We ran DFT (r2SCAN) on bismuth on the arsenic sublattice at the As core of an undissociated 60° perfect dislocation in GaAs in F-43m (Burgers vector 1/2⟨110⟩, line along ⟨110⟩, glide plane (111), core structure: glide set, with a 5/7 ring and a single period, one defect per 16.0 Å of line) (remark: this method missed its lab check in Si) and found that its binding energy to the dislocation (positive if they attract, Fermi level 0.16 eV above the valence band) is 0.68 eV and its binding energy to the dislocation (positive if they attract, Fermi level 0.72 eV above the valence band) is 0.56 eV.
When Ir substituting for Si at the 30° Shockley partial in Si in Fd-3m (Burgers vector 1/6⟨112⟩, line along ⟨110⟩, glide plane (111), core structure: glide set, with its core atoms paired along the line, one defect per 15.4 Å of line) is calculated with HSE06 on r2SCAN geometries (remark: the same calculation in r2SCAN missed its lab check), the binding energy to the dislocation (positive if they attract, Fermi level 0.16 eV above the valence band) is 0.09 eV and the binding energy to the dislocation (positive if they attract, Fermi level 1.11 eV above the valence band) is 1.01 eV.
When Sc on Si's site at the C core of the Lomer edge dislocation in SiC in F-43m (Burgers vector 1/2⟨110⟩, line along ⟨110⟩, glide plane (001), core structure: 5/7 ring, one defect per 12.3 Å of line) is calculated with HSE06 on r2SCAN geometries (remark: the same calculation in r2SCAN missed its lab check in Si; the crystal between the cell's cores is strongly sheared), the binding energy to the dislocation (positive if they attract, charge -1) is 2.74 eV.